optB86b-vdW run on tetragonal MnFe₂Sn (space group #123) finished: N(E) within ~0.4 eV of E_F = 1.022 states/eV per atom, spin polarization ratio near the Fermi energy = -1.04 %, highest spin moment of any atom = 2.748 Bohr magnetons